| formula | space group | system | theory | remark | formation energy E_f [eV] |
|---|---|---|---|---|---|
| rhombohedral In4Te3 (tetraindium tritelluride) | R-3m | neutral missing Te atom (site 2 of 2), supercell of 28 atoms, under tellurium-rich conditions | DFT (r2SCAN) | doubtful | 1.7 |